## the aqueous equilibrium [Cu(H2O)6]²⁺ + C2H4N4 ⇌ [Cu(C2H4N4)(H2O)5]²⁺ + H2O, ligand, in any protonation state: 3-amino-1,2,4-triazole
ωB97M-V/C-PCM//B3LYP-D4 with no outer waters results
remark: the same calculation in ωB97M-V/SMD missed its lab check
log10 of the binding constant at 25 °C: 7.0

## binding of C6H4O2²⁻ to [Al(C6H4O2)(H2O)4]⁺ in water to give [Al(C6H4O2)2(H2O)2]⁻ and 2 H2O, ligand, in any protonation state: catecholate
LC-ωPBE-D3(BJ)/SMD//B3LYP-D4 with no outer waters results
remark: the same calculation in ωB97M-V/SMD missed its lab check; the method's mean absolute error on like measurements is 8.8 log units
log10 of the binding constant at 25 °C: 34.0

## [Fe(H2O)6]³⁺(aq) + C3H5NO2S²⁻(aq) ⇌ [Fe(C3H5NO2S)(H2O)3]⁺(aq) + 3 H2O, ligand, in any protonation state: L-cysteinate
ωB97M-V/SMD//B3LYP-D4 with 12 explicit outer waters results
remark: this method missed its lab check; the method's mean absolute error on like measurements is 1.8 log units; a ligand is largely a radical, so the oxidation state is only formal
log10 of the binding constant at 25 °C: 16.4
standard Gibbs energy of reaction at 25 °C: -93.4 kJ/mol

## the aqueous equilibrium [La(H2O)9]³⁺ + Cl⁻ ⇌ [LaCl(H2O)7]²⁺ + 2 H2O
PBE0-D3(BJ)/SMD//B3LYP-D4 with no outer waters results
remark: the same calculation in ωB97M-V/SMD missed its lab check; the method's mean absolute error on like measurements is 8.8 log units
log10 of the binding constant at 25 °C: 5.1